Calculated properties

| compound | functional | ΔE vs. unstrained binaries [meV per cation] |
|---|---|---|
| sulfur-doped Al₄₀Ga₈N₄₈ subjected to −1% strain | HSE (32% exact exchange) | 20 |
| Al₄₅In₃N₄₈:S | HSE (32% exact exchange) | 39 |
| tin-doped Al₃₆Ga₁₀B₂N₄₈ subjected to +1% strain | HSE (32% exact exchange) | 75 |
| Al₄₈N₄₈:Se | HSE (32% exact exchange) | 0 |